DFT results

Within r2SCAN+rVV10, a C atom (in C7H9Mn; bonded to 3 H and C) of the adsorbed product of the step O-H* + Mn(EtCp)2 → O-Mn(EtCp)* + EtCpH on α-cristobalite SiO2(101) with 4.9 single silanols per nm² (coverage 0.61 per nm²) (remark: the product may have lower forms) is found to have a d_C-H of 1.09 Å, an interatomic distance between bonded C atoms of 1.53 Å and a vertical position with respect to the top non-H surface atom prior to adsorption of 1.4 Å.